crystal & system & method & remark & result \\
\hline
clean Al(111) & surface Al atom (bonded to 6 Al, and to Cl and Ta of the adsorbate; 0.4 Å above the adsorbate-free surface's top heavy atom) beside intact adsorbed TaCl5, coverage 0.91 per nm² & RPBE ΔSCF on r2SCAN+rVV10 geometries & its lab check passed, but had no case like this & Al 2p3/2 core-level binding energy relative to EF (calibrated against one experimental peak) 73.17 eV; Al 2p3/2 chemical shift referenced to the substrate's own Al 2p3/2 line 0.53 eV \\
a-Al2O3 with OH coverage of 7.2 nm⁻² & surface Al atom (bonded to 5 O, and to N of the adsorbate; 1.9 Å below the adsorbate-free surface's top heavy atom) beside intact adsorbed EtNH2, coverage 0.90 per nm² & PBEsol ΔSCF on r2SCAN+rVV10 geometries & one small patch, and a learned potential made the glass; the surface is metastable, as it has a lower form; its calibration, in a metal, may not carry over & EB(Al 2p3/2) (adsorbate-free surface E_vac = 0, calibrated to one experimental line) 79.41 eV \\
AlN(0001), with three F for every four top Al atoms & surface Al atom (bonded to F and 3 N; 1.7 Å below the adsorbate-free surface's top heavy atom) beside reacted SiMe3Cl (split into C3H9Si (on F) and Cl (on Al)), coverage 1.00 per nm² & r2SCAN ΔSCF on r2SCAN+rVV10 geometries & its lab check passed, but had no case like this; the slab has an unscreened polarization field; the slab's own field lowers the top's lines by roughly 0.55 eV against the substrate's; its calibration, in a metal, may not carry over; other products may be lower & EB(Al 2p3/2) (adsorbate-free surface E_vac = 0, calibrated to one experimental line) 79.65 eV \\
a-HfO2 with OH coverage of 6.7 nm⁻² & Al atom (in CH4AlO; bonded to O and C, and to 2 O of the surface) of the adsorbed product of the step O-AlMe2* + H2O → O-AlMe(OH)* + CH4 (earlier: AlMe3 monomer binds at O-H and loses Me as CH4), coverage 0.84 per nm² & HSE06 ΔSCF on r2SCAN+rVV10 geometries & its lab check passed, but had no case like this; one small patch, and a learned potential made the glass; its calibration, in a metal, may not carry over; the product may have lower forms & EB(Al 2p3/2) (adsorbate-free surface E_vac = 0, calibrated to one experimental line) 78.27 eV \\
α-cristobalite SiO2(101) with 4.9 OCH3 per nm² & Al atom (in AlCl2; bonded to 2 Cl, and to 2 O of the surface) of reacted AlCl3 (split into AlCl2 (on O) and CH3Cl (with CH3 from the slab, with no bond to the surface)), coverage 0.61 per nm² & r2SCAN ΔSCF on r2SCAN+rVV10 geometries & its lab check passed, but had no case like this; its calibration, in a metal, may not carry over; other products may be lower & EB(Al 2p3/2) (adsorbate-free surface E_vac = 0, calibrated to one experimental line) 79.80 eV \\